crystal & system & method & remark & result \\
\hline
interstitial O at the coincidence interface of NiAl(110) with Si-terminated 3C-SiC(111) & one solute atom per 1.16 nm², matched at 10:14 surface cells, rotated by 10.9°, SiC strained by 1.4% and -0.6% & r2SCAN & not checked against measurements; an idealized interface, with no sites tried inside the SiC & ΔE$_{seg}$ for the preferred segregation site, vs an interstitial site in bulk NiAl (<0 = bound) -3.39 eV \\
interstitial C at the Σ3 (112)[1-10] symmetric tilt grain boundary in CsCl-type NiAl & most stable interstitial site, one solute atom per 0.80 nm² & r2SCAN & not checked against measurements & solute segregation energy from a bulk interstitial position in NiAl (negative for binding) -1.19 eV \\
interstitial O at the coincidence interface of NiAl(110) with O-terminated α-quartz SiO2(0001) & one solute atom per 1.74 nm², matched at 15:8 surface cells, rotated by 30°, SiO2 strained by 2.9% and 0.8% & r2SCAN & not checked against measurements; an idealized interface, with no sites tried inside the SiO2; the partner has distorted & ΔE$_{seg}$ for the preferred segregation site, vs an interstitial site in bulk NiAl (<0 = bound) -3.33 eV \\